Formula; Case; Method; Remark; Result
heazlewoodite (nickel subsulfide); relaxed using the r2SCAN functional; LAK + Boltzmann transport with a constant mean free path; not checked against measurements; "transverse orbital magnetoresistance Δρ/ρ (averaged over three axes, with field times mean free path at 100 T nm) 0.31 %; transverse orbital magnetoresistance Δρ/ρ (averaged over three axes, with field times mean free path at 1000 T nm) 16 %; longitudinal orbital magnetoresistance Δρ/ρ (averaged over three axes, with field times mean free path at 100 T nm) 0.098 %; longitudinal orbital magnetoresistance Δρ/ρ (averaged over three axes, with field times mean free path at 1000 T nm) 5.1 %"
CH2CC* dissociation to CHCC* + H* at the (10-11) surface of ruthenium; -; optB88-vdW//rev-vdW-DF2; the same calculation in rev-vdW-DF2 missed its lab check; activation barrier from the adsorbed reactant 0.59 eV